Computed values

r²SCAN+rVV10 predicts that Cl1 Ge1 I3 (R3m) has a formation energy of -0.47 eV/atom.

r²SCAN+U gives FeB3O6 (P63/m) a density of 2.67 g/cm³ and an energy above competing phases of 60 meV/atom.

HSE06 predicts that ferroelectric LiTaO₃ has a theoretical least direct gap of 5.45 eV, a density of 7.45 g/cm³ and an energy above competing phases of -38 meV/atom. Experimentally, it has a smallest direct gap of 4.9 eV (298 K) and a density of 7.451 g/cm³ (trigonal, 293 K).

r2SCAN predicts that La2Co2O5 (Pmc21) has a theoretical band gap of 1.35 eV.

PBEsol predicts that Co3 H1 Zn1 (Pm3̄m) has a magnetic moment of 0.77 μB/atom.

r2SCAN gives Ba1 Ni2 O8 P2 (R3̄) a density of 4.75 g/cm³, an energy above competing phases of -44 meV/atom and a cohesive energy of 5.49 eV/atom.

r2SCAN gives palmierite-type Sr₃(PO₄)₂ an electronic permittivity by r2SCAN of 2.96.

r2SCAN gives C2 Cd1 N2 Ni1 (P31m) a density of 4.46 g/cm³, an energy above competing phases of 383 meV/atom and a cohesive energy of 4.74 eV/atom.